Formula & Space group & System & Method & Remark & Electronic thermal conductivity by Wiedemann Franz at 300 K [W/(m K)] & Lattice thermal conductivity (a) [W/(m K)] & Lattice thermal conductivity (b) [W/(m K)] & Lattice thermal conductivity (c) [W/(m K)] \\
\hline
CaRh2B2 (calcium rhodium boride) & #70 & T/K = 300 & r2SCAN & metallic, and in good metals electrons carry most of the heat; the lattice part leaves out scattering by electrons, so may be too high & 19 & 14 & 15 & 14 \\